formula	space group	case	theory	formation energy [eV per atom]
Th$_{3}$Ni$_{3}$Sb$_{4}$	No. 160	-	r²SCAN	-0.71
MgPd$_{6}$O$_{8}$	No. 225	-	r²SCAN	-0.85
BaRuO$_{3}$	No. 194	nonmagnetic calculation	r²SCAN	-1.99
Sc14Sn3N13	R-3m	-	r2SCAN+rVV10	-1.99
TmMg$_{7}$B$_{16}$	No. 191	-	PBEsol	-0.21
Sc2(CN2)3	Pm	-	r²SCAN	-0.73
AgV2F7	P-1	-	r²SCAN	-2.85
CoSi$_{4}$	No. 123	-	PBEsol	-0.27
Bi$_{10}$MnTe$_{7}$	No. 156	-	r2SCAN+rVV10	-0.20
KTi4GeO2Te2	Amm2	-	r²SCAN	-1.65
Ba15Ca8Mo8O48	F-43m	-	r²SCAN	-2.87
Nb$_{7}$Ir$_{2}$B$_{10}$	No. 65	-	r²SCAN	-0.75
Al$_{6}$F$_{19}$	No. 1	-	r²SCAN	-3.68
PtCu$_{7}$	No. 225	-	r²SCAN	-0.09
HfSb2	I4/mcm	-	r2SCAN+rVV10	-0.49
Ag$_{2}$HgI$_{4}$	No. 10	-	HSE06+D3	-0.29
Fe2Ga	P4/mmm	-	r²SCAN	-0.10
CaSb	No. 189	-	r²SCAN	-1.10
Cs$_{2}$Hf$_{6}$P$_{3}$Te$_{6}$	No. 162	-	r2SCAN+rVV10	-1.25
Ti$_{2}$VSn$_{2}$C$_{2}$	No. 164	-	r²SCAN	-0.56
WMo$_{2}$S$_{14}$	No. 149	-	HSE06+D3	-0.46
Pt$_{7}$IrO$_{15}$F	No. 145	-	B3LYP	-0.54
Li$_{5}$NiCo$_{3}$Si$_{3}$O$_{12}$	No. 7	-	r2SCAN+U	-2.28
Al$_{2}$GeC	No. 194	-	r²SCAN	-0.03